Ge at the Bi position (3-fold site) in monoclinic LuBiO3 [Cc] (1 in every 8 substituted) was studied in HSE, where its calculated largest E_g near the Fermi energy equals 2.689 eV and its calculated E_LUMO − E_HOMO equals 0.000 eV.
Experiment gives GaN (P63mc) a band gap of 3.39 eV (2H, direct). Within r2SCAN0, alpha-GaN is found to have a calculated largest E_g near the Fermi energy of 4.160 eV and a calculated E_LUMO − E_HOMO of 4.160 eV.
Within GGA-PBEsol, Sb at the Zn position in rhombohedral ordered Zn0.5Cd0.5Te [R3m] (1 in every 7 substituted) (remark: doubtful: a missing or small moment may come from starting with too little spin, or none) is found to have a calculated largest E_g near the Fermi energy of 0.940 eV and a calculated E_LUMO − E_HOMO of 0.000 eV.
Sn at the In position (next to 4 As) in rhombohedral ordered In0.5Al0.5P0.5As0.5 [R3m] (25% Sn doping) was studied in LAK, where its calculated largest E_g near the Fermi energy equals 0.476 eV and its calculated E_LUMO − E_HOMO equals 0.000 eV.
Within HSE12, monoclinic RbGeF2Cl [P2_1/m] is found to have a calculated largest E_g near the Fermi energy of 5.028 eV and a calculated E_LUMO − E_HOMO of 5.028 eV.
Within GGA-PBEsol, neutral F at an interstitial site in triclinic H2CuSeO5 [P-1] (cell size N_atoms = 36) (remark: doubtful) is found to have a calculated largest E_g near the Fermi energy of 1.470 eV.
Within PBEsol0, Li substituting for Cu in Cu2HgSnTe4 [I-42m] (25% Li) is found to have a calculated largest E_g near the Fermi energy of 1.270 eV and a calculated E_LUMO − E_HOMO of 1.270 eV.
Within r²SCAN, a neutral Se vacancy (next to 4 Mg) in monoclinic BaMg2MnSe4 [P2_1/m] (cell size N_atoms = 32) is found to have a calculated largest E_g near the Fermi energy of 1.285 eV and a calculated E_LUMO − E_HOMO of 0.030 eV.
A neutral Br interstitial in triclinic CsBi2Br7 [P-1] (cell size N_atoms = 40) was studied in PBE0-1/3, where its calculated largest E_g near the Fermi energy equals 3.256 eV, its calculated E_LUMO − E_HOMO equals 3.256 eV, its total magnetization of the cell equals 1 μ_B and its maximum spin magnetic moment on a single atom equals 0.511 μ_B.
monoclinic ordered Ba2AuAs0.5P0.5 [P2/m] was studied in PBEsol+D3, where its calculated largest E_g near the Fermi energy equals 0.613 eV and its calculated E_LUMO − E_HOMO equals 0.613 eV.
Within HSE, F at the O position (next to 1 Ca and 2 Sn) in monoclinic K2CaSnO4 [P2/m] (1 in every 16 substituted) is found to have a calculated largest E_g near the Fermi energy of 3.206 eV and a calculated E_LUMO − E_HOMO of 0.000 eV.
Within HSEsol, a neutral Ga-on-P antisite (site 2 of 7) in orthorhombic InGa2Al4P7 [Imm2] (cell size N_atoms = 28) (remark: doubtful: a hybrid seldom loses a moment, so this one has probably kept a false state from its start) is found to have a calculated largest E_g near the Fermi energy of 0.843 eV, a calculated E_LUMO − E_HOMO of 0.000 eV, a total magnetization of the cell of 0.000 μ_B and a maximum spin magnetic moment on a single atom of 0.000 μ_B.
Within r2SCAN+rVV10, Al at the Zn position in orthorhombic ordered Cd0.75Zn0.25S0.75Se0.25 [Amm2] (1 in every 4 substituted) is found to have a calculated largest E_g near the Fermi energy of 1.154 eV and a calculated E_LUMO − E_HOMO of 0.000 eV.
C at the P position in tetragonal Al2PBi [I-42d] (1 in every 8 substituted) was studied in DFT-LDA, where its calculated largest E_g near the Fermi energy equals 0.691 eV and its calculated E_LUMO − E_HOMO equals 0.000 eV.
Within HSE, Hg at the Al position in orthorhombic ordered In0.75Al0.25P0.25As0.75 [Pmm2] (1 in every 4 substituted) is found to have a calculated largest E_g near the Fermi energy of 0.777 eV and a calculated E_LUMO − E_HOMO of 0.000 eV.
Within HSE, a neutral S vacancy in tetragonal Hg2SiS4 [I-4] (cell size N_atoms = 35) is found to have a calculated largest E_g near the Fermi energy of 2.480 eV and a calculated E_LUMO − E_HOMO of 2.480 eV.
Within mBEEF, MnZn3Te4 [P-42m] is found to have a calculated largest E_g near the Fermi energy of 1.608 eV and a calculated E_LUMO − E_HOMO of 1.608 eV.
monoclinic BaP3 [C2/m] was studied in GGA-PBEsol, where its calculated largest E_g near the Fermi energy equals 0.364 eV and its calculated E_LUMO − E_HOMO equals 0.364 eV.
Within optPBE-vdW, Sb at the P position (next to 4 Al) in hexagonal GaAl2P3 [P6_3mc] (1 in every 18 substituted) is found to have a calculated largest E_g near the Fermi energy of 1.369 eV and a calculated E_LUMO − E_HOMO of 1.369 eV.
A neutral Sb-on-As antisite (site 1 of 2) in rhombohedral ordered AlP0.2As0.4Sb0.4 [R3m] (cell size N_atoms = 70) was studied in HSE, where its calculated largest E_g near the Fermi energy equals 1.243 eV and its calculated E_LUMO − E_HOMO equals 1.243 eV.
Br at the Te position in rhombohedral ScTlTe2 [R-3m] (1 in every 14 substituted) was studied in r²SCAN, where its calculated largest E_g near the Fermi energy equals 0.590 eV and its calculated E_LUMO − E_HOMO equals 0.000 eV.
Within GW (G0W0@HSE06), a neutral Zn vacancy in Sr2ZnO3 [Immm] (30-atom cell) (remark: doubtful) is found to have a calculated largest E_g near the Fermi energy of 1.923 eV and a calculated E_LUMO − E_HOMO of 1.923 eV.
orthorhombic BeCd4Te5 [Imm2] was studied in WC, where its calculated largest E_g near the Fermi energy equals 0.837 eV and its calculated E_LUMO − E_HOMO equals 0.837 eV.
Zn at the Li position in orthorhombic KLi2As [Pmmn] (1 in every 32 substituted) was studied in r²SCAN, where its calculated largest E_g near the Fermi energy equals 1.038 eV and its calculated E_LUMO − E_HOMO equals 0.000 eV.
Within HSEsol, a neutral Al-on-As antisite (site 3 of 5) in monoclinic ordered In0.4Al0.6As [Cm] (cell size N_atoms = 30) is found to have a calculated largest E_g near the Fermi energy of 0.669 eV and a maximum spin magnetic moment on a single atom of 0.187 μ_B.
In the lab, undoped Cu2HgGeS4 (high-temperature orthorhombic, Pmn21) shows a band gap of 1.6 eV. In at the Hg position in stannite Cu2HgGeS4 (1 in every 4 substituted) was studied in N12, where its calculated largest E_g near the Fermi energy equals 0.270 eV and its calculated E_LUMO − E_HOMO equals 0.000 eV.
As measured, ZnTe (F-43m) has a band gap of 2.26 eV (bulk). Within evGW@r2SCAN, hexagonal ZnTe [P6_422] is found to have a calculated largest E_g near the Fermi energy of 1.356 eV and a calculated E_LUMO − E_HOMO of 1.356 eV.
I at the Se position in trigonal RbCrSe2 [P-3m1] (1 in every 18 substituted) was studied in mTASK, where its calculated largest E_g near the Fermi energy equals 0.830 eV and its calculated E_LUMO − E_HOMO equals 0.177 eV.
A neutral In vacancy (site 1 of 5) in monoclinic ordered In0.625Al0.375As [Pm] (cell size N_atoms = 32) was studied in TASK, where its calculated largest E_g near the Fermi energy equals 1.450 eV and its calculated E_LUMO − E_HOMO equals 0.000 eV.
Within r²SCAN, monoclinic ordered Mg0.25Cd0.625Zn0.125S [Cm] is found to have a calculated largest E_g near the Fermi energy of 2.185 eV and a calculated E_LUMO − E_HOMO of 2.185 eV.
As at the N position (next to 4 In and 2 Sc) in orthorhombic YSc2In3N6 [Pmmm] (1 in every 24 substituted) was studied in revPBE0, where its calculated largest E_g near the Fermi energy equals 1.276 eV and its calculated E_LUMO − E_HOMO equals 1.276 eV.
Within HSE, monoclinic BaH2Cu3V2O10 [C2/m] (remark: not the ground state; doubtful) is found to have a calculated largest E_g near the Fermi energy of 3.167 eV.